DFT results

| Compound | Symmetry | Case | Theory | Remark | Result |
|---|---|---|---|---|---|
| LiZnAsO4 | I-4 | - | SevenNet-l3i5+D3(BJ) (machine-learned potential) | - | frequency of the lowest Γ-point optical mode (negative values denote imaginary frequencies) 154.0 1/cm |
| cubic TiRuRhGe | No. 216 | - | DFT-PBEsol | - | mean atomic volume 14 Å^3/atom |
| monoclinic ScAlO3 | No. 11 | biaxially strained by -1.5% in the (100) plane | DFT-r2SCAN | - | longest O–X distance (X = first-shell neighbor) 2.165 Å; perpendicular strain ε⊥ along the (100) normal 1.534 % |
| HfTaPt10 | C2/m | -3% biaxial strain in the (001) plane | DFT-PBEsol | doubtful | elastic strain energy 30.80 meV per atom |